First-principles data

Calculations on Y₄Ge₃ (I-43d) with r2SCAN yield a calculated density of 5.50 g/cm³, a ΔE vs. competing phases of -33 meV atom⁻¹, a cohesive energy Ec of 5.03 eV/atom and an electronic density of states at the Fermi level N(EF) of 0.05 per eV per atom.